Computed values

With DFT (PBEsol), we obtain for a random distribution of Al on the Zr sublattice of Zr-Al compound Zr<sub>3</sub>Al in Pm-3m (c = 5.8/100 per lattice site, or 8% relative to Zr sites only) a typical Al–Al nearest-neighbor distance of 3.06 angstrom, a typical nearest-neighbor distance from Al to Zr of 2.99 angstrom and a typical Zr–Zr nearest-neighbor distance of 3.00 angstrom.